First-principles data

Within PBEsol, perovskite BaTiO3 with 2 N for O and 1 O vacancy in 8 formula units (lowest arrangement found, stress-free, space group P1, pseudocubic axes a ≤ b ≤ c, single domain at 0 K and fixed strain) (remark: the same calculation in r2SCAN+rVV10 missed its lab check; functionals disagree over twofold along one direction; the cell is polar, so this may be a frozen ferroelectric's response) is found to have a mean static permittivity of 118, a static permittivity along a of 270, a static permittivity along b of 45.8 and a static permittivity along c of 37.0.

S on O's site in beta-Ga2O3 (space group C2/m) (on the 4i site with 3 Ga neighbours at a mean 1.91 Å, in the growth that favours it most, with chemical potentials relative to the elements of 0 eV for S and -2.13 eV for O) was studied in r2SCAN with HSE06 band edges (remark: a lower state may be missing; an unsure finite-size correction; not checked against measurements), where its formation energy with Fermi level at valence band top (charge +6) equals -6.57 eV and its formation energy with Fermi level at valence band top (charge +4) equals -3.89 eV.

Within r2SCAN+rVV10, the reaction O-H* + TiCl4 → O-TiCl3* + HCl (first ligand exchange) on hydroxylated (110) face of rutile SnO2 with 4.7 terminal OH and 4.7 bridging OH per nm² (A = 1.29 nm² per surface cell) (remark: this method missed its lab check on barriers; includes a rearrangement after desorption; sensitive to the slab's thickness; the saddle may be that of another motion) is found to have an overall barrier (largest rise from any state to a later one, desorption included) of 0.92 eV.

Within BEEF-vdW on rev-vdW-DF2 geometries, an ordered monolayer of the phosphonic acid C12H24F3O3P (R-PO(OH)2 → RPO3H* + ½ H2, R = 12,12,12-trifluorododecyl) on bare Au(111) (remark: this kind of calculation missed its lab check; without the herringbone reconstruction) is found to have a packing density with the lowest energy per molecule (out of 3.43, 3.92 and 4.58) of 3.43 molecules/nm².